DFT results

AgIn4F12 in I4/mmm, tetragonal was studied in DFT (r2SCAN), where its σ_abs/V for a small spherical nanoparticle in water at λ = 400–700 nm equals 1.7 μm²/μm³ and its σ_abs/V for a small spherical nanoparticle in water at λ = 700–1350 nm equals 37 μm²/μm³. Sc2WRh5B2 in P4/mbm, tetragonal was studied in DFT (r2SCAN), where its formation energy equals -0.67 eV atom⁻¹. Ca5Pb3 in P6_3/mcm, hexagonal was studied in DFT (r2SCAN), where its V/N equals 33.1 Å3/atom. Within DFT (r2SCAN), PdIn2 in Fm-3m, cubic is found to have a V/N of 21.8 Å3/atom. Within hybrid DFT (HSE06), InGaTiF6 in C2, monoclinic is found to have a computed minimum direct band gap of 2.99 eV and a computed E_g (with SOC) of 2.84 eV. Mn2FeNiN in P4/mmm, tetragonal was studied in DFT (r2SCAN), where its unscreened plasma frequency equals 3.47 eV, its v_F,rms equals 3.95 ×10⁵ m/s, its interconnect figure of merit ρλ equals 17.3 ×10⁻¹⁶ Ω m², its ω_p,min equals 3.31 eV, its largest intraband plasma frequency equals 3.54 eV and its ρ_0λ along the best axis equals 16.9 ×10⁻¹⁶ Ω m². Within r2SCAN+rVV10 shifted to the HSE06 gap, Rb3K2AgBr6 in C2/m, monoclinic is found to have a refractive index extrapolated to infinite wavelength of 1.68, an optical dielectric constant of 2.82, an index of refraction n for 589 nm light of 1.71, an optical anisotropy Δn in the long-wavelength limit of 0.001, a double refraction for 589 nm light of 0.001 and an Abbe number of 35. ScTi4Rh5 in P4/mmm was studied in DFT (r2SCAN), where its unscreened plasma frequency equals 4.03 eV, its v_F,rms equals 3.01 ×10⁵ m/s, its interconnect figure of merit ρλ equals 9.92 ×10⁻¹⁶ Ω m², its ω_p,min equals 3.54 eV, its largest intraband plasma frequency equals 4.26 eV and its ρ_0λ along the best axis equals 8.97 ×10⁻¹⁶ Ω m². Within DFT (r2SCAN), CaScNi4 in F-43m is found to have a reflectance dip wavelength of 430 nm and a reflectivity at the dip wavelength of 49 %. Fr2NaNiF6 in I4/mmm, tetragonal was studied in r2SCAN+U shifted to the HSE06 gap, where its refractive index extrapolated to infinite wavelength equals 1.60, its optical dielectric constant equals 2.57, its index of refraction n for 589 nm light equals 1.63, its optical anisotropy Δn in the long-wavelength limit equals 0.063, its double refraction for 589 nm light equals 0.071 and its Abbe number equals 36. Within DFT (r2SCAN), Y5Ir4Cu in P4/mmm, tetragonal is found to have a density of electronic states at ε_F of 0.34 per eV per atom. BaRhPF in P4/nmm, tetragonal was studied in DFT (r2SCAN), where its Ba 5d partial density of states at the Fermi level per eV per Ba atom equals 0.17, its Rh 4d partial density of states at the Fermi level per eV per Rh atom equals 0.58, its P 3p partial density of states at the Fermi level per eV per P atom equals 0.36 and its F 2p partial density of states at the Fermi level per eV per F atom equals 0.009. Within DFT (r2SCAN), Sc2Rh3Ir3 in Pmmm, orthorhombic is found to have a hyperbolic bandwidth of 0.00 eV and a mean interband ε″ (800–2500 nm) of 60. Within DFT (r2SCAN), LaPtAl4Ge2 in R-3m is found to have a number of electrons in occupied 5d states per La atom of 2.0, a lanthanum 5d band centre (filled states only, Fermi level at zero) of -2.69 eV, a number of electrons in occupied 4f states per La atom of 0.2, a lanthanum 4f band centre (filled states only, Fermi level at zero) of -1.66 eV, a number of electrons in occupied 5d states per Pt atom of 9.0 and a platinum 5d band centre (filled states only, Fermi level at zero) of -4.69 eV. La3AgAl3Sn2 in P-62m was studied in DFT (r2SCAN), where its number of electrons in occupied 3p states per Al atom equals 2.1, its aluminum 3p band centre (filled states only, Fermi level at zero) equals -2.72 eV, its number of electrons in occupied 5s states per Sn atom equals 1.3, its tin 5s band centre (filled states only, Fermi level at zero) equals -7.43 eV, its number of electrons in occupied 5p states per Sn atom equals 2.7 and its tin 5p band centre (filled states only, Fermi level at zero) equals -2.20 eV. Sc4TaN5 in Immm was studied in DFT (r2SCAN), where its EFG tensor eigenvalue V_zz for Ta equals 10.4 ×10²¹ V/m², its Ta quadrupolar asymmetry parameter η_Q equals 0.48, its magnitude of e²qQ/h at the Ta site equals 794 MHz and its maximum tantalum nuclear quadrupole resonance (NQR) frequency equals 166 MHz.